Simulation summary

r2SCAN+rVV10 run on YbAu4 [I4/m] finished: enthalpy of formation = -0.6 eV atom⁻¹
r2SCAN run on NbTb3O7 [Cmcm, #63] finished: enthalpy of formation = -3.6 eV atom⁻¹
r2SCAN run on yavapaiite-type BaTiP2O8 finished: enthalpy of formation = -3.0 eV atom⁻¹
r2SCAN+rVV10 run on EuSbO4 [P21/c, #14] finished: enthalpy of formation = -2.4 eV atom⁻¹
r2SCAN+U run on MnGeO4 [I41md, #109] finished: enthalpy of formation = -1.9 eV atom⁻¹
r2SCAN run on InLa2H2 [I4/mmm, #139] finished: enthalpy of formation = -0.7 eV atom⁻¹
r2SCAN run on FeMg6O8 [Fm-3m, #225] finished: enthalpy of formation = -2.7 eV atom⁻¹
r2SCAN run on Co15Ga16 [Fm-3m] finished: enthalpy of formation = -0.2 eV atom⁻¹
HSEsol run on In4Se3S2 [C2/m] finished: enthalpy of formation = -0.6 eV atom⁻¹
r2SCAN+U+rVV10 run on Ba4CaCu2O9C [Amm2, #38] finished: enthalpy of formation = -2.4 eV atom⁻¹
r2SCAN+D4 run on As3Te4 [R-3m, #166] finished: enthalpy of formation = 0.1 eV atom⁻¹
r2SCAN run on ZnIn2GeN4 [I-42m] finished: enthalpy of formation = -0.2 eV atom⁻¹